fluorinated m-ZrO2(-111) with 18.0 F/nm², reaction Zr* + 4 F* + Hacac(g) → Zr vacancy + ZrF3(acac)(g) + HF(g) at a top Zr atom (originally bonded to 6 F; already out on the surface, 6.4 Å from its lattice site), in a rebuilt form of the surface, 1.33 nm² cell / RPBE//r2SCAN+rVV10 (remark: r2SCAN+rVV10 missed its lab check on which materials etch; the surface has many rebuilt forms, and lower ones may exist; the surface is metastable, as it has a lower form) / ΔE_rxn per atom removed (overall reaction) 1.01 eV